DFT results

According to r2SCAN meta-GGA, PtTe₅ (space group P3̄m1) has a shear modulus of 14 GPa and a Young's modulus of elasticity of 34 GPa.
According to r2SCAN meta-GGA, Cr3Te2S2 (space group C2/m) has a shear modulus of 31 GPa and a Young's modulus of elasticity of 79 GPa.
According to r2SCAN+rVV10, SmMgTl (space group P-62m) has a shear modulus of 43.1 GPa and a Young's modulus of elasticity of 104 GPa.
According to r2SCAN meta-GGA, n = 2 Ruddlesden-Popper Na₂LaTa₂O₇ has a shear modulus of 49 GPa and a Young's modulus of elasticity of 128 GPa.
At the r2SCAN meta-GGA level, ZrNiSi₂ (space group Cmcm) shows a shear modulus of 79 GPa and a Young's modulus of elasticity of 206 GPa.
At the r2SCAN meta-GGA level, K₈Sb₂Se (space group P3m1) shows a shear modulus of 7 GPa and a Young's modulus of elasticity of 18 GPa.
At the r2SCAN+rVV10 level, NaSnSbTe₃ (space group P3m1) shows a shear modulus of 21 GPa and a Young's modulus of elasticity of 52 GPa.
At the r2SCAN meta-GGA level, Gd₄Te₇ (space group P4̄m2) shows a shear modulus of 29 GPa and a Young's modulus of elasticity of 74 GPa.
At the r2SCAN meta-GGA level, Pm₃Nb₂N₆ (space group I4/mmm) shows a shear modulus of 86 GPa and a Young's modulus of elasticity of 221 GPa.
According to r2SCAN+rVV10, Ba₂ZnSe₃ (space group Pnma) has a shear modulus of 24 GPa and a Young's modulus of elasticity of 61.2 GPa.
At the r2SCAN meta-GGA level, BaCrN₂ (space group Cmce) shows a shear modulus of 26 GPa and a Young's modulus of elasticity of 71 GPa.
At the r2SCAN+rVV10 level, K₄Mg₃H₁₀ (space group I4/mmm) shows a shear modulus of 26 GPa and a Young's modulus of elasticity of 60 GPa.